First-principles data

| compound | space group | system | method | ionization potential [eV] |
|---|---|---|---|---|
| Ca2PtO4 | Pbam | (100) surface, 14.3 Å film | vdW-DF-C09 | 3.98 |
| CdGePAs | Cc | (010) face, thickness t = 8.2 Å | PBEsol | 5.13 |